First-principles data

scalar-relativistic r2SCAN gives an isolated P⁰–Te⁰ atom pair (lowest electronic state found, classical scattering by the repulsive part of the potential, P striking Te at rest, by laboratory energy) (remark: not checked against measurements) a nuclear stopping cross section per target atom at a projectile energy of 124 eV of 170 eV Å², a nuclear stopping cross section per target atom at a projectile energy of 373 eV of 298 eV Å², a nuclear stopping cross section per target atom at a projectile energy of 1243 eV of 510 eV Å² and a nuclear stopping cross section per target atom at a projectile energy of 3728 eV of 729 eV Å².
r2SCAN on r2SCAN+rVV10 geometries predicts that a Zn atom (bonded to 2 Cl, and to 3 Cu of the surface) of intact adsorbed ZnCl2 on clean Cu(111) (coverage 1.14 per nm²) (remark: at best metastable, as a reacted form is lower) has a ground-state Bader charge of Zn of 0.70 e, a Bader charge of Zn with the core hole (hole charge included) of 0.91 e and a Bader electrons gained by the adsorbate upon core-hole creation (overestimates the charge transfer) of 0.82.
ωB97X-D3(BJ) gives the gas-phase silylation Ir(EtCp)(cod) + SiH4 → Ir(SiH3)(cod) + EtCpH (EtCpH: 1-ethylcyclopentadiene, cod: 1,5-cyclooctadiene) a first reactant's reacting Ir–C bond length of 2.21 Å, an Ir–C Mayer bond order in the first reactant (reacting bond) of 1.95, a Hirshfeld charge of Ir in the first reactant of 0.19 e, a r(H-Si) for the reacting bond of reactant 2 of 1.48 Å and a BO_Mayer(H–Si) of the reacting bond in reactant 2 of 0.96.
PBEsol on rescaled r2SCAN geometries predicts that a free-standing (110) slab, 0.99 nm thick, of CuAl2 in I4/mcm (9 atomic layers, both faces Al-terminated and cut 1.35 Å above the next Al layer, with 4.9 O atoms/nm² adsorbed in an ordered layer on the top face, 300 K, current along [001]) (remark: not checked against measurements) has a Sharvin conductance per unit width of 7.20 G₀/nm, a Sharvin conductance per unit cross section GSh/A of 0.563 ×10¹⁵ S/m², a specific ballistic conductance (G/A) divided by its bulk value of 0.492, a conductivity normalised by its bulk value at the same constant τ of 0.295 and a ballistic conductance normalized to the clean-film value in the same crystallographic direction of 0.607.
CCSD(T)//ωB97X-D3(BJ) predicts that the gas-phase dissociation Se(NH2)2 → Se(NH2) + NH2 (remark: not checked against measurements) has a bond cleavage energy at 0 K of 2.33 eV.
scalar-relativistic r2SCAN predicts that an isolated C⁰–Fe⁰ atom pair (lowest electronic state found, spin-unrestricted) has a ⟨S²⟩(R = 0.35 Å) of 0.00, a ⟨S²⟩(R = 0.4 Å) of 0.00, a ⟨S²⟩(R = 0.45 Å) of 2.00, a ⟨S²⟩(R = 0.5 Å) of 2.00, a ⟨S²⟩(R = 0.6 Å) of 0.76 and a ⟨S²⟩(R = 0.7 Å) of 0.19.
B2GP-PLYP-D3(BJ)//ωB97X-D3(BJ) gives the gas-phase dissociation GeCl3(dmp) → GeCl2(dmp) + Cl (dmp: 3-dimethylaminopropyl) (remark: not checked against measurements) a bond cleavage energy at 0 K of 3.73 eV.
r2SCAN-D4//ωB97X-D3(BJ) gives the gas-phase ion-pair formation e⁻ + Hdmap → (CH3)2NCH2CHCH3⁺ (rearranged) + OH⁻ + e⁻ (parent molecule: 1-dimethylamino-2-propanol) (remark: not checked against measurements) a thermodynamic threshold (T = 0 K) of 7.16 eV.
LAK on r2SCAN geometries predicts that a Ga atom (bonded to 4 O at 1.84 to 1.89 Å) in amorphous Ga-Zn oxide (Ga:Zn = 1:2) (defect-free, quenched sample 1) (remark: such values missed their lab check; a learned potential made the glass) has a ⁷¹Ga C_Q of -21.9 MHz.
transition-state theory on rev-vdW-DF2//r2SCAN+rVV10 predicts that the reaction Hf(NMe2)4 → Hf(NMe2)3* + NMe2* (Hf(NMe2)4 = tetrakis(dimethylamido)hafnium) at a full inhibitor layer of butanal (bound by butanal → C4H7O* + ½ H2; 4.0 per nm²) on clean W(110) (1.48 nm² cell, gas at 10 Pa) (remark: not checked against measurements; a higher saddle may lie on the way; the inhibitors move aside, over an unknown barrier; with estimated vibrations) has a log10 of the forward rate constant from the adsorbed state (s⁻¹) at 250 °C of -24.1.
PBE0-D3(BJ)/SMD//B3LYP-D4 predicts that the aqueous cleavage of the Si-N bond of Si(OSi(OH)3)(OH)2-NHSiH3 (a cluster model of nitride with silica on it) by F⁻ (3 further explicit waters, etchant at 1 mol/L, associative path) (remark: this method missed its lab check) has a ΔG of the reactant complex vs. separated reactants (25 °C) of -6.4 kJ/mol, a G_rel of the 1st TS (forming Si–F bond, 25 °C, zero at separated reactants) of 31.6 kJ/mol, a relative free energy ΔG of the adduct IM1 at 25 °C (separated reactants taken as zero) of 20.5 kJ/mol, a G(TS2, 2 H transfers) − G(separated reactants) at 25 °C of 49.4 kJ/mol, a free energy of intermediate 2 (an adduct) with respect to the isolated reactants at 25 °C of 25.9 kJ/mol and a relative Gibbs energy of TS3 (Si-N scission, 25 °C, separated reactants = 0) of 35.0 kJ/mol.
rev-vdW-DF2//r2SCAN+rVV10 predicts that the ligand transfer Cl* + Zn(C2H5)2 → C2H5* + ZnCl(C2H5), which hands C2H5 to a top Cu atom (originally bonded to 4 Cl) on CuCl2(001) (1.67 nm² cell) (remark: r2SCAN+rVV10 missed its lab check on barriers; a barrierless path may exist; a higher saddle may lie on the way; a lower magnetic state may exist; a spin crossing wasn't calculated; its electronic state is in doubt) has an E(TS) − E(adsorbed state) of 1.09 eV, an ETS − E_separated reactants of -0.07 eV and a transition-state energy relative to the adsorbed products of 1.07 eV.
r2SCAN gives one impact of a neutral 5 eV Ar atom on graphite(0001) slab (incident at 60° from the normal, on a line that passes 1.38 Å from C at the top and 1.31 Å from C at the top, slab at 0 K, at the moment of the greatest force on the projectile) (remark: not checked against measurements; one trajectory, not a mean) a potential energy U, with U = 0 for the slab at rest and the projectile infinitely far away of 0.94 eV.
PBEsol on r2SCAN+rVV10 geometries gives a (100) superlattice of anatase TiO2 and ZrO2 (2 and 1 cation planes in turn, stress-free, space group C2/m, the ideal anatase cell's axes) (remark: not checked against measurements) a site-averaged aa component of the O Born effective charge tensor of -3.11 e, an average Born effective charge of O along the b axis of -3.03 e and a Born effective charge along c averaged over all O ions of -2.76 e.
r2SCAN-D4/SMD//B3LYP-D4 predicts that the aqueous Si(SiH3)F2-SiH3 + H3O⁺ reaction (acid hydrolysis of the Si–Si bond in a cluster model of silicon) (3 further explicit waters, etchant at 1 mol/L, direct path with no adduct) (remark: this method missed its lab check; probably too high, as the hydronium must stay beside the bond) has a ΔG of the reactant complex vs. separated reactants (25 °C) of 36.8 kJ/mol, a Gibbs energy of the transition state relative to the separated reactants (Si-O forms, Si-Si breaks and H transfer, 25 °C) of 146.8 kJ/mol and a product-complex free energy at 25 °C, referenced to the free reactants of -72.2 kJ/mol.
ωB97M-V//ωB97X-D3(BJ) predicts that the gas-phase dissociation AlH2(tBu)⁺ → AlH2 + tBu⁺ (remark: not checked against measurements) has an energy of dissociation at 0 K of 1.53 eV.
PBE0-D3(BJ) predicts that the gas-phase reaction SiH3(NHiPr) → SiH4 + HN=CMe2 has an imaginary frequency of the transition state (absolute value) of 694 cm^-1, a r‡(C···H), breaking of 2.036 Å, a r‡(Si···N), breaking of 1.853 Å and a length of the incipient Si-H bond at the first-order saddle point of 1.706 Å.
rev-vdW-DF2 gives CC(O)CHC(CF3)O(ads) on Ru(0001) a sum of net atomic Bader charges over the adsorbate of -1.51 e, a work function change upon adsorption at one adsorbate per 1.59 nm² of 0.12 eV and a harmonic ν_max of the adsorbate of 3078 cm^-1.
DD-RSH-CAM + a hydrogenic model with r2SCAN's band mass predicts that a Si_In center in In3AlAs4 in P-43m (an ordered alloy) (remark: spin-orbit coupling matters here, and is left out; this method missed its lab check) has a (+/0) defect level above the top of the valence band of 1.15 eV and a donor ionization energy (+/0) of 0.00 eV.
rev-vdW-DF2//r2SCAN+rVV10 gives CO2 adsorbate on Si(111) with a complete Si–H termination layer (coverage 0.87 per nm², intact) (remark: not checked against measurements) an energy of adsorption, negative when adsorption is favorable of -0.13 eV.
HSE06+rVV10 on r2SCAN+rVV10 geometries gives one Sn atom on free-standing graphene with a six-atom hole (one ring) (remark: the same calculation in r2SCAN+rVV10 missed its lab check) a −ΔE_ads at the most stable site, relative to the free atom of 6.25 eV and a ΔE_min (ref. adatom on pristine sheet) of -5.79 eV.
PBEsol gives the Sn_Rh–V_Rh center in fcc Rh (in the lowest form on its migration path) (remark: this method missed its lab check) an Ω_rel of 0.6 Å³.
HSE06 on r2SCAN+rVV10 geometries gives a free-standing (112) slab of tetragonal (P42/nmc) ZrO2 with 8 cation layers (indexed on a 3.6 × 3.6 × 5.2 Å cell, with 1 × (O added as a peroxide) on each face per 37 Å² cell) (remark: not checked against measurements) a γ_surf (mean of both faces, relative to the crystal and free O2 at 0 K) of 1.44 J m-2, an energy with respect to the bulk monoclinic (P21/c) phase and isolated O2 at 0 K of 509.5 meV per cation, an energy of the uncleaved crystal above the bulk monoclinic phase (space group P21/c) of 95.3 meV per cation, an energy change on O2 uptake by the bare film to form peroxide, per oxygen atom added (negative if favored) of -0.386 eV, an absolute electrostatic potential energy difference between the vacuum regions on either side of the slab of 0.00 eV and an ionisation energy change ΔIE from the bare film (bulk band-edge reference, two-face average) of 1.27 eV.
r2SCAN+rVV10 gives the reaction Cl* + H* → HCl(g) (recombinative desorption) at neighbouring atoms of two dimers in one row (Si-Cl and Si-H) on Si(001)-(2×1) with spectator H adatoms and a single Ga atom in the closest equivalent top-layer site without a direct bond to the reaction site (no H on Ga, 2.36 nm² cell) a ΔE_ZPE of the reaction, with the products at infinite separation of -0.08 eV.
r2SCAN+rVV10 predicts that AlN (10-10) surface, bare before adsorption, with 6.5 × 10¹⁴ F atoms/cm² adsorbed (0.93 nm² cell) (remark: a rebuilt layer, which a real surface needn't reach) has a vacuum-level shift ΔE_vac from the unmodified surface, with the slab-interior potential as reference of 1.10 eV.
r2SCAN-D4//ωB97X-D3(BJ) gives the gas-phase dissociation SnCl3(OPh) → SnCl3 + OPh (remark: not checked against measurements) a bond cleavage energy at 0 K of 2.10 eV.
r2SCAN on HSE06 geometries gives a Fe_Ti center in anatase (TiO2) (charge -2, spin 2, about D2d symmetry, nucleus: Ti with 6 O at 1.87 to 2.02 Å, 3.02 Å from the atom with the most spin, mean of 4 alike) (remark: hardly checked against measurements for such a metal; in a test radical the isotropic part was over 25% off the all-electron value) an isotropic part of the ⁴⁷Ti hyperfine tensor of -0.48 MHz and an axial component of the ⁴⁷Ti hyperfine tensor, (A∥ − a_iso)/2 of -0.25 MHz.
a collision-limit estimate on ωB97M-V//PBE0-D3(BJ) predicts that the gas-phase reaction [ZnH(NMe2)]2 → 2 ZnH(NMe2) (remark: not checked against measurements) has a log₁₀ of the upper-bound high-pressure-limit rate coefficient in s⁻¹ at 200 °C of 3.9, a log₁₀ of the upper-bound high-pressure-limit rate coefficient in s⁻¹ at 300 °C of 6.5 and a log₁₀ of the upper-bound high-pressure-limit rate coefficient in s⁻¹ at 400 °C of 8.2.
rev-vdW-DF2//r2SCAN+rVV10 predicts that an inhibitor layer of (tert-butyl)(dimethylamino)dimethylsilane (bound by SiMe2(tBu)(NMe2) + H* → SiC6H15* + C2H7N) on methyl-functionalized amorphous SiO2 (model of SiOCH) with 2.8 Si-CH3/nm² and 1.4 OH/nm² (1.45 nm² cell) (remark: r2SCAN+rVV10 missed its lab check on layers' densities and losses; one more molecule would fit; one patch of a glass that a learned potential made; the slab may have a lower form) has a differential reaction energy per molecule between coverages of 0 and 0.7 nm⁻² of -1.02 eV and a differential reaction energy per molecule between coverages of 0.7 and 1.4 nm⁻² of -0.24 eV.
B2GP-PLYP-D3(BJ)//ωB97X-D3(BJ) gives the gas-phase dissociative electron attachment e⁻ + pyrimidine → C4H3N2 (SMILES [c]1cncnc1) + H⁻ (remark: not checked against measurements) a thermodynamic threshold (T = 0 K) of 4.34 eV.
transition-state theory on r2SCAN+rVV10 gives the reaction O-H* + Mo(NMe2)4 → O-Mo(NMe2)3* + HNMe2 (Mo(NMe2)4 = tetrakis(dimethylamido)molybdenum) at a full inhibitor layer of (dimethylamino)trimethylsilane (bound by SiMe3(NMe2) + H* → SiC3H9* + C2H7N; 2.7 per nm²), less one molecule per cell, on a-Al2O3 (7.2 OH/nm²) (1.11 nm² cell, gas at 10 Pa) (remark: not checked against measurements; its electronic state is in doubt; one patch of a glass that a learned potential made; the slab has a lower form; with estimated vibrations) a log10(net TOF / s⁻¹) at 150 °C, without competing reactions of -6.7, a log10(net TOF / s⁻¹) at 250 °C, without competing reactions of -6.3 and a log10(net TOF / s⁻¹) at 350 °C, without competing reactions of -6.0.
RPBE//rev-vdW-DF2 predicts that AlH2(CH2CHCH2)* → AlH2* + CH2CHCH2* on Al/Co-terminated CoAl(110) has an energy barrier for the surface reaction from the adsorbed initial state of 1.03 eV and a transition-state level on the energy profile, with the gas-phase reactant as zero of -1.75 eV.